Computed values

- MnP-type cobalt monophosphide: GGA-PBE (remark: doubtful: it includes the strain energy of another functional's geometry) formation energy per atom -0.59 eV/atom [experimental value: formation enthalpy = -35 kcal/mol (298 K)]
- ZrHfGe2O8 in P-4m2: SevenNet-0 (machine-learned potential) formation energy per atom -2.31 eV/atom
- Ti2CS2 in I4/mmm: r²SCAN (remark: doubtful: it includes the strain energy of another functional's geometry) formation energy per atom -0.93 eV/atom
- TaHfBa2O6 in P4/mmm: PW91 (remark: doubtful: it includes the strain energy of another functional's geometry) formation energy per atom -3.13 eV/atom